Computed values

Hf2GeTe2 (P6_3/mmc) by HSE06 hybrid DFT => computed band gap Eg 0.00 eV
TmTiO3Cl (C2/m) by HSE06 hybrid DFT (remark: 4f levels left out) => computed band gap Eg 4.85 eV